Within SCAN, the indium tin oxide InSnO₃ (P-31m, #162) is found to have an electron effective mass of 0.22 m_e.
Within DFT (r2SCAN), MgCdSi2As4 (I-4) (-1.2% uniaxial strain along [110]) is found to have a computed smallest direct gap of 1.644 eV.
Within hybrid DFT (HSE06), the Re-Sn compound Re₃Sn (Pm-3n, #223) is found to have a formation energy of 0.7 eV/atom.
Within mBEEF, PdNiCl6 (R-3) (remark: not the ground state) is found to have a magnetic moment of 0.2 μB/atom.